Relaxed structures from a DFT study of the aqueous equilibrium [Te(HO2)(OH)3(H2O)] ⇌ [TeO(HO2)(OH)2]⁻ + H2O + H⁺; ligand, in any protonation state: peroxide

They can include metastable forms and fragments. Learned potentials proposed many of the starting structures.

A dissolved species (4 H, 5 O and 1 Te atoms, singlet), relaxed in B3LYP-D4 in a continuum of water:
10
pbc="F F F"
Te -0.656 0.338 0.165
O -0.125 0.474 -1.886
O 0.206 1.868 -2.084
O 1.305 0.27 0.381
O -0.863 -0.353 2.077
O -0.972 -1.49 -0.496
H 1.176 1.877 -1.983
H 1.534 0.217 1.327
H -0.325 -1.142 2.267
H -1.28 -2.059 0.233

A dissolved species (6 H, 6 O and 1 Te atoms, singlet), relaxed in B3LYP-D4 in a continuum of water:
13
pbc="F F F"
Te -0.567 0.256 0.218
O 0.33 -0.896 2.912
O -0.559 -1.216 1.819
O 1.211 -0.525 -0.14
O 0.023 1.496 1.624
O -0.051 1.838 -0.973
O -0.964 -0.974 -2.265
H 1.179 -1.286 2.634
H 1.649 -0.004 -0.838
H 0.238 0.945 2.41
H -0.464 1.718 -1.846
H -1.768 -0.61 -2.67
H -0.255 -0.742 -2.885

A dissolved species (2 H, 4 O and 1 Te atoms, singlet), relaxed in B3LYP-D4 in a continuum of water:
7
pbc="F F F"
Te 0.572 -1.011 0.553
O 0.054 1.818 0.741
O 1.007 0.942 0.111
O -0.989 -1.056 -0.662
O 1.79 -1.69 -0.623
H -0.615 1.941 0.041
H -1.819 -0.944 -0.161

A dissolved species (4 H, 5 O and 1 Te atoms, singlet), relaxed in B3LYP-D4 in a continuum of water:
10
pbc="F F F"
Te 0.497 -0.881 0.691
O 1.095 0.091 -1.927
O 0.674 1.467 -1.958
O -0.973 -1.697 -0.044
O -0.089 1.037 0.611
O 0.053 -1.109 2.616
H 0.289 1.56 -1.049
H 0.412 -0.359 -2.46
H -0.911 -1.215 2.732
H -1.047 1.106 0.787

A dissolved species with 12 outer waters (28 H, 17 O and 1 Te atoms, singlet), relaxed in B3LYP-D4 in a continuum of water:
46
pbc="F F F"
Te -0.534 1.013 0.097
O -0.449 1.223 -2.104
O -0.074 2.605 -2.318
O 1.438 0.837 -0.083
O -0.454 0.353 2.035
O -0.842 -0.798 -0.572
H 0.888 2.528 -2.559
H 1.909 1.114 0.746
H 0.37 -0.127 2.291
H -1.012 -1.471 0.138
O 1.402 -0.353 -3.387
H 0.663 0.137 -2.951
H 1.773 -0.902 -2.665
O -4.314 -0.321 -1.575
H -4.153 -1.276 -1.583
H -3.747 0.04 -2.306
O -1.318 -2.835 1.183
H -1.887 -3.511 0.786
H -1.874 -2.363 1.851
O 1.488 -2.993 1.249
H 0.507 -3.002 1.207
H 1.779 -2.557 0.414
O -2.727 0.831 -3.456
H -1.868 0.976 -2.973
H -2.501 0.264 -4.209
O 2.361 -1.545 -0.971
H 3.33 -1.519 -0.955
H 2.069 -0.668 -0.611
O 2.512 2.164 -3.112
H 2.305 1.209 -3.264
H 3.112 2.169 -2.35
O 2.664 1.502 2.248
H 2.504 0.606 2.632
H 3.625 1.622 2.219
O -2.601 -1.019 2.735
H -1.77 -0.477 2.62
H -2.808 -1.013 3.681
O 1.813 -0.967 2.985
H 1.682 -1.294 3.887
H 1.762 -1.765 2.388
O -3.175 0.815 0.642
H -3.223 0.166 1.373
H -3.602 0.373 -0.135
O 0.618 3.407 1.713
H 0.994 3.982 1.029
H 1.365 2.838 1.99

A dissolved species with 12 outer waters (30 H, 18 O and 1 Te atoms, singlet), relaxed in B3LYP-D4 in a continuum of water:
49
pbc="F F F"
Te -1.65 0.422 0.555
O 0.114 -0.621 2.885
O -1.05 -1.002 2.12
O -0.316 -0.33 -0.687
O -0.419 1.59 1.528
O -1.744 2.013 -0.782
O -3.301 -1.677 -2.06
H 0.879 -0.951 2.327
H 0.581 0.1 -0.636
H -0.019 1.031 2.242
H -2.253 2.761 -0.387
H -3.157 -0.769 -2.41
H -2.418 -2.092 -2.085
O 4.611 -2.629 1.336
H 5.288 -2.042 0.965
H 3.786 -2.086 1.363
O 2.138 -1.366 1.294
H 2.181 -0.59 0.7
H 1.76 -2.103 0.745
O -0.529 -2.646 -2.023
H -0.424 -1.763 -1.584
H -0.192 -2.526 -2.923
O -0.26 5.036 0.921
H 0.174 4.458 0.249
H -0.086 5.943 0.627
O 1.216 -3.542 -0.047
H 2.052 -4.006 -0.287
H 0.719 -3.353 -0.874
O 0.699 3.186 -0.929
H 0.84 3.564 -1.81
H -0.191 2.742 -0.966
O -2.816 4.135 0.666
H -1.933 4.572 0.788
H -3.428 4.825 0.371
O -2.957 0.957 -2.996
H -2.325 0.999 -3.729
H -2.5 1.397 -2.236
O 2.107 0.864 -0.523
H 2.665 0.704 -1.299
H 1.722 1.768 -0.655
O -3.377 1.839 2.017
H -3.031 1.864 2.923
H -3.241 2.752 1.662
O 3.727 -4.64 -0.333
H 4.144 -3.931 0.218
H 4.143 -4.56 -1.205
O -0.857 -3.733 1.825
H -0.102 -3.802 1.203
H -0.97 -2.761 1.937

A dissolved species with 12 outer waters (32 H, 19 O and 1 Te atoms, singlet), relaxed in B3LYP-D4 in a continuum of water:
52
pbc="F F F"
Te 0.486 -2.127 0.149
O 1.697 -3.114 2.79
O 0.89 -3.586 1.686
O 2.383 -2.461 -0.498
O 1.103 -0.861 1.508
O 0.481 -0.416 -1.022
O -0.559 -4.268 -2.655
H 2.623 -3.291 2.459
H 2.722 -1.664 -0.946
H 1.424 -1.418 2.262
H 0.082 -0.693 -1.883
H -0.696 -3.311 -2.82
H 0.412 -4.372 -2.546
O -1.767 -1.469 1.141
H -1.76 -0.577 1.563
H -2.335 -1.36 0.344
O -3.367 3.216 2.825
H -2.976 3.939 2.272
H -4.271 3.105 2.493
O -0.741 3.966 -0.706
H -0.848 4.335 -1.596
H -1.069 3.027 -0.757
O -1.043 -1.51 -3.061
H -1.863 -1.287 -2.556
H -1.193 -1.194 -3.965
O 1.789 3.319 0.286
H 2.129 2.587 -0.281
H 0.949 3.604 -0.137
O -1.733 1.127 2.124
H -0.82 1.462 2.309
H -2.358 1.831 2.428
O 0.914 1.764 2.393
H 1.077 0.862 2.045
H 1.22 2.364 1.668
O -1.543 1.4 -0.587
H -1.685 1.35 0.392
H -0.753 0.821 -0.725
O -3.006 -0.801 -1.281
H -2.659 0.109 -1.104
H -3.955 -0.705 -1.453
O 2.707 1.113 -1.132
H 1.902 0.533 -1.144
H 2.926 1.26 -2.064
O 2.217 -4.607 -2.255
H 2.372 -3.837 -1.661
H 2.73 -4.415 -3.054
O 4.002 -3.51 1.464
H 4.713 -2.891 1.691
H 3.542 -3.103 0.692
O -2.121 5.159 1.352
H -1.652 4.769 0.573
H -2.716 5.828 0.98

A dissolved species (3 H, 5 O and 1 Te atoms, charge -1, singlet), relaxed in B3LYP-D4 in a continuum of water:
9
pbc="F F F"
Te -0.231 0.225 -0.879
O -1.586 1.16 1.658
O -1.984 0.738 0.323
O 0.724 1.212 0.385
O -0.383 -1.53 0.1
O 1.509 -0.529 -1.755
H -0.621 1.363 1.499
H 0.331 -2.113 -0.215
H 2.241 -0.527 -1.115

A dissolved species (1 H, 4 O and 1 Te atoms, charge -1, singlet), relaxed in B3LYP-D4 in a continuum of water:
6
pbc="F F F"
Te -0.816 0.697 0.606
O 0.799 -0.515 -1.512
O 0.338 -0.871 -0.19
O 0.578 1.873 0.981
O -1.054 -0.223 2.207
H 0.155 -0.962 -2.092

A dissolved species with 12 outer waters (27 H, 17 O and 1 Te atoms, charge -1, singlet), relaxed in B3LYP-D4 in a continuum of water:
45
pbc="F F F"
Te -0.625 0.432 -1.067
O -2.379 0.835 1.42
O -2.587 0.494 0.025
O -0.021 1.302 0.488
O -0.558 -1.429 -0.389
O 1.316 0.231 -1.798
H -1.411 1.111 1.387
H -0.076 -2.066 -0.998
H 1.959 -0.078 -1.111
O -0.681 3.359 -2.305
H 0.275 3.205 -2.476
H -0.724 3.664 -1.371
O 0.121 -2.225 2.114
H -0.13 -1.931 1.204
H -0.69 -2.024 2.635
O 2.367 -3.382 0.511
H 2.74 -2.482 0.363
H 1.678 -3.238 1.185
O 0.741 -3.314 -1.76
H 1.4 -3.436 -1.038
H 1.21 -2.832 -2.481
O -0.731 3.938 0.448
H -1.662 3.894 0.76
H -0.419 3.002 0.525
O -3.375 3.42 1.328
H -3.121 2.476 1.456
H -3.582 3.745 2.216
O 1.747 -1.629 -3.713
H 2.699 -1.634 -3.896
H 1.61 -0.885 -3.068
O 2.003 2.659 -2.788
H 2.602 3.091 -2.161
H 1.836 1.758 -2.406
O 1.667 0.095 2.177
H 1.189 -0.754 2.324
H 1.049 0.587 1.571
O 3.115 -0.743 0.088
H 4.03 -0.425 0.083
H 2.7 -0.387 0.923
O -3.823 -1.921 -0.033
H -3.109 -2.567 -0.13
H -3.354 -1.048 0.002
O -2.318 -1.344 3.164
H -2.386 -0.581 2.543
H -2.295 -0.944 4.046
